Computed values

According to r2SCAN, Mo₄Mn₂InO₁₇ (P3̄m1, No. 164) has a magnetic moment per atom of 0.3 μB/atom.

According to HSE03, cubic elpasolite Rb₂KVF₆ has a magnetic moment per atom of 0.2 μB/atom.

At the revTPSS level, MnGe₂ (I4/mcm, No. 140) shows a magnetic moment per atom of 0.5 μB/atom.

At the r2SCAN level, Sr₂FeBiO₆ (Fm3̄m, No. 225) (remark: not the ground state) shows a magnetic moment per atom of 0.3 μB/atom.

At the PBEsol level, alpha-MnTe (+0.5% uniaxial deformation along [11̄00]) shows a magnetic moment per atom of 0.0 μB/atom.

At the rev-vdW-DF2 level, Re₄S₃Se₃Te₂ (P3m1, No. 156) (at the lattice parameters of W₄S₃Se₃Te₂) shows a magnetic moment per atom of 0.0 μB/atom.

At the PBE level, Fe₃Pd₂ (P4/mmm, No. 123) (at the lattice parameters of Fe₃Ni₂) shows a magnetic moment per atom of 1.3 μB/atom.

At the PBE level, Ni4N (Pm-3m) shows a magnetic moment per atom of 0.3 μB/atom.

According to PBEsol, corundum-type Cr₂O₃ (at a pressure of 10 GPa) has a magnetic moment per atom of 0.0 μB/atom.

According to PBE, CoRu3Si4 (Pm) (at 2 GPa) has a magnetic moment per atom of 0.1 μB/atom.

At the PBE level, TaV₂MoO₆ (R3, No. 146) shows a magnetic moment per atom of 0.3 μB/atom.

According to LDA, niccolite (NiAs) (at the lattice parameters of MnAs) has a magnetic moment per atom of 0.0 μB/atom.